Computed values

rMS-RPBEl gives ZrPb2S3Se3 (P3m1) an electronic DOS in a window of about ±0.2 eV centered on the Fermi energy of 0.139 states/eV per atom.
WC gives Ir5Pt (Cmmm) an electronic DOS in a window of about ±0.2 eV centered on the Fermi energy of 1.016 states/eV per atom.
rSCAN gives L21 TiFe₂Al an electronic DOS in a window of about ±0.2 eV centered on the Fermi energy of 0.766 states/eV per atom, a mean Fermi velocity ⟨v_F⟩ of 2.144 10⁵ m/s, a spin polarization ratio near the Fermi energy of -92.26 % and a largest atomic spin magnetic moment of 0.787 μ_B.
DFT (LDA) gives FeSi (Pm-3m) (+2% biaxial strain in the (001) plane) an electronic DOS in a window of about ±0.2 eV centered on the Fermi energy of 0.393 states/eV per atom, an energy difference ΔE with respect to the unstrained lattice of 13.70 meV per atom and a ⟨σ_∥⟩ (tension positive) of 10.54 GPa.
SCAN+rVV10 predicts that intermetallic Ru₃Zn (P6̄m2, hexagonal) has an electronic DOS in a window of about ±0.2 eV centered on the Fermi energy of 0.512 states/eV per atom and a mean Fermi velocity ⟨v_F⟩ of 5.424 10⁵ m/s.
v2-sregTM gives Sc₄InB₂S (P6̄m2, hexagonal) an electronic DOS in a window of about ±0.2 eV centered on the Fermi energy of 0.664 states/eV per atom.
WC predicts that beta-ZrSi (Cmcm) (+1% biaxial strain in the (010) plane) has an electronic DOS in a window of about ±0.2 eV centered on the Fermi energy of 0.299 states/eV per atom.
DFT-PBEsol gives intermetallic Ti₃Ru (Fm3̄m, cubic) an electronic DOS in a window of about ±0.2 eV centered on the Fermi energy of 1.773 states/eV per atom, a mean Fermi velocity ⟨v_F⟩ of 3.096 10⁵ m/s, a modulus of rigidity (Hill average) of 47.85 GPa, an aggregate Young's modulus Y (VRH) of 131.0 GPa, a stiffness matrix element C11 of 234.7 GPa and a stiffness matrix element C12 of 132.9 GPa.
DFT (LDA) predicts that intermetallic Ta₃In (P4/mmm, tetragonal) has an electronic DOS in a window of about ±0.2 eV centered on the Fermi energy of 0.536 states/eV per atom and a mean Fermi velocity ⟨v_F⟩ of 3.623 10⁵ m/s.
DFT-PBEsol gives intermetallic Ti₂WIn (P4/mmm, tetragonal) (+2% axial strain in the [110] direction) an electronic DOS in a window of about ±0.2 eV centered on the Fermi energy of 0.654 states/eV per atom, a mean Fermi velocity ⟨v_F⟩ of 3.345 10⁵ m/s, an energy difference ΔE with respect to the unstrained lattice of 4.152 meV per atom and a uniaxial tensile stress (negative in compression) of 4.015 GPa.
MS0 predicts that intermetallic CaZrCu₂ (P4/mmm, tetragonal) (in the unit cell of CaZrIr₂) has an electronic DOS in a window of about ±0.2 eV centered on the Fermi energy of 0.842 states/eV per atom.
hybrid DFT (HSE06) gives intermetallic CaMgAgY (F4̄3m, cubic) (+3.6% axial strain in the [110] direction) an electronic DOS in a window of about ±0.2 eV centered on the Fermi energy of 0.646 states/eV per atom, a mean Fermi velocity ⟨v_F⟩ of 5.391 10⁵ m/s, an energy difference ΔE with respect to the unstrained lattice of 6.227 meV per atom and a uniaxial tensile stress (negative in compression) of 2.116 GPa.
DFT (r2SCAN) gives FeMn3B2 (Fmm2) (+2% biaxial strain in the (001) plane, other dimensions held) an electronic DOS in a window of about ±0.2 eV centered on the Fermi energy of 1.084 states/eV per atom, an energy difference ΔE with respect to the unstrained lattice of 15.63 meV per atom and a ⟨σ_∥⟩ (tension positive) of 13.67 GPa.
DFT-PBEsol predicts that intermetallic BaPd₂Sn₂ (C2/m, monoclinic) has an electronic DOS in a window of about ±0.2 eV centered on the Fermi energy of 0.553 states/eV per atom.
optB86b-vdW predicts that YSc2 (R-3m) has an electronic DOS in a window of about ±0.2 eV centered on the Fermi energy of 1.675 states/eV per atom and a mean Fermi velocity ⟨v_F⟩ of 2.161 10⁵ m/s.
AM05 gives intermetallic NbNiPt (C2/c, monoclinic) (biaxial ε_∥ = +3%, (001) plane) an electronic DOS in a window of about ±0.2 eV centered on the Fermi energy of 0.725 states/eV per atom.